| formula | system | functional | remark | molecular layer thickness, taken as the vertical distance from the uncoated surface's top atom to the layer's top atom, H not counted [angstrom] |
|---|---|---|---|---|
| pristine (100) face of MgO | ordered monolayer of the phosphonic acid C10H6F17O3P (R-PO(OH)2 → RPO3H* + H*, R = 1H,1H,2H,2H-perfluorodecyl, H* on a surface anion), 3.25 molecules per nm², 2 per cell | rev-vdW-DF2 | this kind of calculation missed its lab check | 15.2 |
| bare Pt(111) substrate | ordered monolayer of the alkyne C20H38 (R-C≡CH → RCC* + ½ H2, R = octadecyl), 4.28 molecules per nm², 2 per cell | rev-vdW-DF2 | this kind of calculation missed its lab check; includes a rearrangement of the surface | 19.4 |
| bare Nb(110) | ordered monolayer of the phosphonic acid C8H19O3P (R-PO(OH)2 → RPO3H* + ½ H2, R = octyl), 3.72 molecules per nm², 2 per cell | rev-vdW-DF2 | this kind of calculation missed its lab check | 10.2 |
| bare Ni(111) substrate | ordered monolayer of the thiol C6H6S (R-SH → RS* + ½ H2, R = phenyl), 3.21 molecules per nm², 1 per cell | rev-vdW-DF2 | this kind of calculation missed its lab check; a ring has leant over, and binds through its carbons | 3.8 |
| hydroxylated monoclinic HfO2 (001) with a bridging OH coverage of 7.6 per nm² | ordered monolayer of the silanetriol C12H28O3Si (O-H* + R-Si(OH)3 → O-Si(OH)2R* + H2O, R = dodecyl), 3.79 molecules per nm², 1 per cell | rev-vdW-DF2 | this kind of calculation missed its lab check; the silanes aren't cross-linked | 12.0 |
| adsorbate-free wurtzite-structure ZnO(10-10) | ordered monolayer of the amine C18H39N (R-NH2 → RNH2*, R = octadecyl), 4.47 molecules per nm², 3 per cell | rev-vdW-DF2 | this kind of calculation missed its lab check | 19.1 |